## ordered Ga0.2Al0.8P0.2As0.8 in No. 44
HLE17 results
electron effective mass: 0.15 electron masses

## GaAlSe3 in No. 36, +1% uniaxial strain along [001]
BEEF-vdW results
remark: doubtful: it relaxed to a cell whose proportions differ from the given one's by over 8%
electron effective mass: 0.21 electron masses

## Fr2AsOF5 in No. 107
r2SCAN results
electron effective mass: 0.66 electron masses

## Ti2Si5C7 in No. 160
PBEsol results
electron effective mass: 0.52 electron masses